Computed values

BTO (BaTiO₃) (space group P4/mbm, no. 127) by DFT-r2SCAN -> mass density 5.96 g/cm³, cohesive energy 6.45 eV per atom; vs experiment: BaTiO3 (P4mm): density 5.9 g/cm³ (single crystal, given as specific gravity)
NaLi₂Sn₂ (space group I4/mmm, no. 139) by DFT-r2SCAN -> mass density 4.25 g/cm³, E_compound − E_competing phases 51 meV atom⁻¹, cohesive energy 2.45 eV per atom, density of states at the Fermi energy 0.28 per eV per atom
MgTi₄InC₂ (space group P6̄m2, no. 187) by DFT-r2SCAN -> mass density 4.81 g/cm³, E_compound − E_competing phases 16 meV atom⁻¹, density of states at the Fermi energy 0.48 per eV per atom
Ca₂ScP₂F (space group P3̄m1, no. 164) by DFT-r2SCAN -> magnetic moment per atom 0.00 μB per atom
Li₂SnO₂ (space group P2₁/m, no. 11) by r2SCAN, averaged at 300 K -> average hole effective mass 1.53 m_0
TlCuO (space group Cmcm, no. 63) by r2SCAN, averaged at 300 K -> average hole effective mass 1.498 m_0
TlSbO₃ (space group R3̄, no. 148) by a calculation of effective masses (r2SCAN on HSE06's structure, without spin-orbit coupling) -> average hole effective mass 1.05 m_0, electron density-of-states effective mass 0.50 m_0, smallest principal value of the conduction-band effective mass tensor 0.47 m_0, electron effective mass in the heaviest direction 0.64 m_0, splitting between the lowest and next conduction bands at the conduction band minimum 2.69 eV, valence-band DOS effective mass 1.67 m_0
LiCrS₂ (space group I4₁/amd, no. 141) by r2SCAN, averaged at 300 K -> average hole effective mass 0.92 m_0
LiMgAlH₆ (space group P321, no. 150), temperature: 300 by DFT-r2SCAN -> κph ∥ c (300 K, BTE, r2SCAN) 11.61 W m⁻¹ K⁻¹
LiBiSe₂ (space group Fdd2, no. 43) by r2SCAN+rVV10 -> formation energy from the elements -0.80 eV per atom
ThTiBr₄Cl₄ (space group I4̄, no. 82) by DD-r2SCANH with spin-orbit coupling -> bandgap difference (lowest direct − fundamental, DD-r2SCANH) 0.03 eV
A15 Ta₃Sb by DFT-r2SCAN -> intraband plasma energy at the r2SCAN level 2.55 eV, r2SCAN square-wire resistivity ρ (w = 8 nm, T = 300 K) 91.7 μΩ·cm, phonon-limited resistivity at 77 K from the Ziman formula (r2SCAN) 10.96 μΩ·cm, r2SCAN phonon-limited TCR at 300 K 0.35 % per K, Drude scattering time τ at 300 K 11.8 fs, resistivity ratio of the least conductive to the most conductive direction at the r2SCAN level 1